Simulation summary

HSE06 hybrid DFT run on BaLi2Ga in R-3m finished: calculated band gap Eg = 0.0 eV